compound  space group  functional  remark  energy of mixing ΔE_mix (reference states: YAgMg and YAuMg, both in space group P-62m) [meV/atom]
Mg3AuAg2Y3  Amm2  PBEsol  doubtful: the cell and its end members may not have kept one structure  0.501